DFT results

formula; symmetry; theory; result; experiment
SrCuTeF; #129; r²SCAN+rVV10; "mass density 6.09 g/cc; energy above the convex hull of competing phases 3 meV atom⁻¹; cohesive energy 4.50 eV atom⁻¹"; -
Li3Cu2O4; #12; r²SCANh; ΔH_f -1.44 eV atom⁻¹; -
Y3FeC; #63; PBE; net spin moment 0.00 μB per atom; -
Ba2Al2ThO7; #15; r2SCAN; ΔH_f -3.42 eV atom⁻¹; -
copper dichromate (CuCr2O7); #63; r²SCAN+U; net spin moment 0.00 μB per atom; -
TaSn2; #70; PBE; ΔH_f -0.01 eV atom⁻¹; -
cobalt oxyfluoride (CoOF); #19; r²SCAN+U; net spin moment 0.00 μB per atom; -
CuAl4P3S2; #119; HSE06; computed energy gap 2.10 eV; -
Li2CaRh4Ge2; #139; r2SCAN; net spin moment 0.00 μB per atom; -
beta-stannous fluoride; #19; vdW-DF-cx; ΔH_f -2.28 eV atom⁻¹; SnF2 (monoclinic, C2/c): formation enthalpy = -649 kJ/mol
La8I7; #187; r²SCAN+rVV10; volume per atom 34.4 A^3/atom; -
lithium barium phosphate (LiBaPO4); #159; DD-r²SCANH with spin-orbit coupling; computed energy gap 8.36 eV; -